amorphous phase of In-Ga-Zn-O with 2:1:2 cation stoichiometry, Zn atom (bonded to 5 O; to 4 O without the defect; 3.91 Å from the defect) at interstitial H (charge +1; as a hydroxyl; nearest metals Zn at 2.3 Å, Ga at 2.5 Å, Zn at 2.5 Å, In at 2.7 Å and Ga at 2.9 Å); r²SCAN (remark: such values missed their lab check; a learned potential made the glass; the sign means little, as η is near 1); ⁶⁷Zn C_Q: 13.8 MHz; EFG asymmetry parameter η: 0.93
amorphous phase of In-Ga-Zn-O with 1:4:1 cation stoichiometry, Zn atom (bonded to 5 O at 1.89 to 2.22 Å), defect-free, quenched sample 5; LAK on r²SCAN geometries (remark: such values missed their lab check; a learned potential made the glass); ⁶⁷Zn C_Q: -21.9 MHz
amorphous In-Ga-Zn oxide (In:Ga:Zn = 1:1:4), Zn atom (bonded to 4 O at 1.90 to 2.09 Å), defect-free, quenched sample 6; LAK on r²SCAN geometries (remark: such values missed their lab check; a learned potential made the glass); ⁶⁷Zn C_Q: 41.5 MHz
amorphous gallium zinc oxide with an atomic Ga:Zn ratio of 1:1, Zn atom (bonded to 3 O at 1.84 to 1.97 Å), defect-free, quenched sample 3; r²SCAN with semicore states (remark: such values missed their lab check; a learned potential made the glass); ⁶⁷Zn C_Q: 50.0 MHz
a-InGaZnO4 model prepared by cooling at 3 K/ps, Zn atom (bonded to 4 O at 1.89 to 2.11 Å), defect-free, quenched sample 6; r²SCAN with semicore states (remark: such values missed their lab check; a learned potential made the glass; the sign means little, as η is near 1); ⁶⁷Zn C_Q: -28.3 MHz
amorphous In-Ga-Zn oxide (In:Ga:Zn = 5:1:6), Zn atom (bonded to 3 O and 1 H; to 4 O without the defect; 1.74 Å from the defect) at an O vacancy holding two H (charge +2; as one H on metal and a hydroxyl; the missing O was bonded to 4 Zn; nearest metals Zn at 1.9 Å, Zn at 1.9 Å, Zn at 2.0 Å, Zn at 2.0 Å and Ga at 3.6 Å); r²SCAN (remark: such values missed their lab check; a learned potential made the glass); ⁶⁷Zn C_Q: -20.8 MHz; EFG asymmetry parameter η: 0.26
amorphous phase of In-Ga-Zn-O with 1:3:2 cation stoichiometry, Zn atom (bonded to 4 O; 3.15 Å from the defect) at an O vacancy (charge +2; the missing O was bonded to 1 In and 2 Ga; nearest metals In at 2.2 Å, Ga at 2.4 Å, Ga at 2.8 Å, Ga at 2.9 Å and Zn at 3.0 Å); r²SCAN (remark: such values missed their lab check; a learned potential made the glass); ⁶⁷Zn C_Q: 14.5 MHz; EFG asymmetry parameter η: 0.52
amorphous indium zinc oxide with an atomic In:Zn ratio of 1:2, Zn atom (bonded to 4 O; 3.69 Å from the defect) at an O vacancy holding two H (charge +2; as one H on metal and a hydroxyl; the missing O was bonded to 2 In and 2 Zn; nearest metals Zn at 1.9 Å, In at 2.4 Å, Zn at 2.7 Å, In at 2.7 Å and Zn at 3.1 Å); LAK on r²SCAN geometries (remark: such values missed their lab check; a learned potential made the glass; the sign means little, as η is near 1); ⁶⁷Zn C_Q: 14.9 MHz
amorphous phase of In-Ga-Zn-O with 5:1:3 cation stoichiometry, Zn atom (bonded to 4 O; 3.16 Å from the defect) at an O vacancy with one H 3.0 Å away (charge -1; as H on metal; the missing O was bonded to 1 Ga and 2 Zn; the metals nearest to the vacant site are Ga at 1.6 Å, Zn at 1.7 Å, Zn at 2.0 Å, Zn at 3.0 Å and Zn at 3.2 Å); r²SCAN (remark: such values missed their lab check; a learned potential made the glass; it may ionize in a larger cell; metals trap two of the electrons, and in HSE06 such forms are almost never as stable as charge +1); ⁶⁷Zn C_Q: 26.7 MHz; EFG asymmetry parameter η: 0.46
amorphous gallium zinc oxide with an atomic Ga:Zn ratio of 1:2, Zn atom (bonded to 4 O; 3.07 Å from the defect) at an O vacancy with one H 2.4 Å away (charge -1; as H on metal; the missing O was bonded to 1 Ga and 3 Zn; the metals nearest to the vacant site are Zn at 1.6 Å, Ga at 1.8 Å, Zn at 2.0 Å, Zn at 2.5 Å and Zn at 3.5 Å); HSE06 on r²SCAN geometries (remark: such values missed their lab check; a learned potential made the glass; metals trap two of the electrons, and in HSE06 such forms are almost never as stable as charge +1); ⁶⁷Zn C_Q: -24.8 MHz
amorphous indium zinc oxide with an atomic In:Zn ratio of 1:5, Zn atom (bonded to 4 O; 3.98 Å from the defect) at interstitial H (charge +1; as a hydroxyl; nearest metals Zn at 2.4 Å, Zn at 2.4 Å, Zn at 2.6 Å, Zn at 2.6 Å and In at 2.7 Å); HSE06 on r²SCAN geometries (remark: such values missed their lab check; a learned potential made the glass); ⁶⁷Zn C_Q: 13.5 MHz
amorphous phase of In-Ga-Zn-O with 1:2:1 cation stoichiometry, Zn atom (bonded to 4 O; 3.20 Å from the defect) at interstitial H (charge -1; as a hydroxyl; nearest metals Zn at 2.2 Å, Ga at 2.2 Å, In at 2.7 Å, Zn at 2.8 Å and Ga at 3.1 Å); HSE06 on r²SCAN geometries (remark: such values missed their lab check; a learned potential made the glass; metals trap two of the electrons, and in HSE06 such forms are almost never as stable as charge +1); ⁶⁷Zn C_Q: 24.6 MHz
amorphous phase of In-Ga-Zn-O with 10:1:1 cation stoichiometry, Zn atom (bonded to 4 O at 1.91 to 2.10 Å), defect-free, quenched sample 7; LAK on r²SCAN geometries (remark: such values missed their lab check; a learned potential made the glass); ⁶⁷Zn C_Q: 26.7 MHz
amorphous phase of In-Ga-Zn-O with 1:3:6 cation stoichiometry, Zn atom (with a share of the trapped electrons; neighbours O at 1.98, 2.09 and 2.12 Å; nearest metal Zn at 2.55 Å; 1.58 Å from the defect) at an O vacancy (charge 0; the missing O was bonded to 1 In, 1 Ga and 2 Zn; nearest metals Zn at 1.6 Å, Zn at 1.7 Å, In at 2.2 Å, Ga at 2.4 Å and Zn at 2.8 Å); LAK on r²SCAN geometries (remark: such values missed their lab check; a learned potential made the glass); ⁶⁷Zn C_Q: -19.8 MHz; EFG asymmetry parameter η: 0.70
amorphous phase of In-Ga-Zn-O with 2:3:1 cation stoichiometry, Zn atom (bonded to 4 O; 3.18 Å from the defect) at interstitial H (charge -1; as H on metal; nearest metals In at 2.0 Å, In at 2.0 Å, Ga at 2.6 Å, Zn at 3.2 Å and In at 3.3 Å); LAK on r²SCAN geometries (remark: such values missed their lab check; a learned potential made the glass; usually not the lowest form at this charge); ⁶⁷Zn C_Q: -21.8 MHz
amorphous phase of In-Ga-Zn-O with 1:1:2 cation stoichiometry, Zn atom (bonded to 4 O; 2.52 Å from the defect) at interstitial H (charge -1; as a hydroxyl; nearest metals Zn at 2.5 Å, Ga at 2.5 Å, Zn at 2.6 Å, Ga at 2.7 Å and Zn at 2.8 Å); LAK on r²SCAN geometries (remark: such values missed their lab check; a learned potential made the glass; metals trap two of the electrons, and in HSE06 such forms are almost never as stable as charge +1; includes a lasting rearrangement of the glass); ⁶⁷Zn C_Q: 12.3 MHz